Within MACE-MPA-0 (machine-learned potential), orthorhombic TiW2NbC4 [#25] is found to have a Voigt–Reuss–Hill shear modulus of 139.6 GPa, a Hill-averaged Young's modulus of 370.8 GPa, a VRH Poisson's ratio of 0.328, an isotropic aggregate VP of 7.104 km/s, a shear sound speed (polycrystalline) of 3.595 km/s and a Debye characteristic temperature from elastic data of 544.6 K.